r2SCAN+rVV10 run on bare NiAl(110) surface, surface Al atom (bonded to 6 Ni and 3 Al, and to Cl and W of the adsorbate; 0.1 Å above the adsorbate-free surface's top heavy atom) beside reacted WCl6 (split into Cl4W (on Al and Ni) and 2 × Cl (on Al and Ni)), coverage 1.08 per nm² (remark: other products may be lower) finished: shortest bond length Al-Ni = 2.47 Å, longest bond length Al-Ni = 2.60 Å, shortest bond length Al-Al = 2.84 Å, longest bond length Al-Al = 2.95 Å, bond length Al-Cl (to the adsorbate) = 2.49 Å, bond length Al-W (to the adsorbate) = 3.14 Å